PBEsol run on ScTa5 (P-62m) finished: ΔH_f = 0.31 eV per atom